## Y_Hf in the TiN(001)/a-HfO$_2$/TiN(001) stack with 5.2 excess O per nm², site coordinated to 1 N and 7 O, 2.8 Å from the electrode's surface plane at interface 1, 8.6×10¹³ cm⁻²
PBEsol results
remark: one site in one model; only its sign was checked against measurements
shift of the electron barrier (positive if the effective work function rises): 0.10 eV